Simulation summary

## 4H-SiC in P63mc, B on C's site next to Mg on Si's site, on the quasi-cubic site of C and the quasi-cubic site of Si, net spin 2 μB at charge +1 and 1 μB at charge 0, in a metastable form at charge 0
HSE06 results
remark: one charge is never the lowest (negative U); such energies were too low in their lab check
E$_{em}$^vert (e⁻ capture, initial q = +1): 0.45 eV
vertical electron photoionization energy of the defect in charge state 0: 1.17 eV
photon energy of vertical emission on hole capture at charge 0, if radiative: 1.97 eV
Franck-Condon photoionization energy for hole release from charge +1: 2.69 eV

## monoclinic ZrO2 in P21/c, Sb on Zr's site, net spin 1 μB at charge 0 and 0 μB at charge -1
DD-r2SCAN results
remark: one charge is never the lowest (negative U); the host also self-traps holes; such values missed their lab check
photon energy of vertical emission on hole capture at charge -1, if radiative: 2.05 eV
Franck-Condon photoionization energy for hole release from charge 0: 4.48 eV

## monoclinic HfO$_2$ in P2$_1$/c, Fe interstitial defect, total magnetic moment 3 μB for q = +3 and 4 μB for q = +2
DD-r2SCAN results
remark: a lower electronic state was found; such values missed their lab check
E$_{em}$^vert (e⁻ capture, initial q = +3): 3.04 eV
vertical electron photoionization energy of the defect in charge state +2: 5.84 eV

## wurtzite GaN in P63mc, Ca on Ga's site next to P on N's site, net spin 0 μB at charge +3 and 1 μB at charge +2, in a metastable form at charge +3
DD-r2SCAN results
remark: it has rearranged away from the named sites; one charge is never the lowest (negative U); the same atoms are lower as another defect; such values missed their lab check
E$_{em}$^vert (e⁻ capture, initial q = +3): 2.82 eV
Franck-Condon photoionization energy for hole release from charge +3: 0.87 eV

## rutile O$_2$Ti, substitutional Ir on the Ti site, total magnetic moment 1 μB for q = 0 and 0 μB for q = -1
HISS results
remark: depends on the cell's size; such values missed their lab check
E$_{em}$^vert (e⁻ capture, initial q = 0): 1.00 eV
vertical electron photoionization energy of the defect in charge state -1: 2.51 eV

## ordered Hf$_{0.5}$Zr$_{0.5}$O$_2$ in Pc, substitutional Sc on the Hf site, total magnetic moment 1 μB for q = 0 and 0 μB for q = -1
r2SCAN results
remark: the same atoms are lower as another defect; such energies were too low in their lab check
E$_{em}$^vert (e⁻ capture, initial q = 0): 3.43 eV